Computed values

According to RPBE//rev-vdW-DF2, MoI2 adsorbed on Mo(110) already carrying 6.2 O adatoms per square nanometre (1.12 nm² surface supercell) (remark: the same calculation in rev-vdW-DF2 missed its lab check on clean surfaces; the layer rearranges into a higher form than its reference, and a lower one may exist; a bond is so stretched that an adsorbate may be little more than its pieces; an adsorbed state may be short-lived) has a change in E_ads with respect to the pristine surface (positive = less strongly bound) of 1.34 eV.

At the optB88-vdW//rev-vdW-DF2 level, Ru(C2H5)Cp(CO)2 adsorbed on Ru(10-15) precovered with 8.9 NH per nm² (1.69 nm² cell) (remark: the same calculation in rev-vdW-DF2 missed its lab check on clean surfaces; it binds differently on the clean surface) shows a change in E_ads with respect to the pristine surface (positive = less strongly bound) of 1.78 eV.